DFT (r2SCAN) run on Mn1 P1 Pd1 (No. 129) finished: net magnetization = 0.68 μB/atom
r2SCAN+U run on Cr1 F1 Mo1 O4 (No. 129) finished: net magnetization = 0.00 μB/atom
r2SCAN+U run on Cu5 Mn2 O10 (No. 2) finished: net magnetization = 0.00 μB/atom
DFT (r2SCAN) run on CrMn3Ir12 (P4/mmm) finished: net magnetization = 0.24 μB/atom
DFT (r2SCAN) run on Cs4LiNp3O12 (Immm) finished: net magnetization = 0.00 μB/atom
r2SCAN+rVV10 run on La7BBr12 (R-3) finished: net magnetization = 0.00 μB/atom
DFT (r2SCAN) run on N8 Na4 Np3 Pa1 (No. 166) finished: net magnetization = 0.38 μB/atom
DFT (r2SCAN) run on Pd6 Ti1 Zr1 (No. 123) finished: net magnetization = 0.00 μB/atom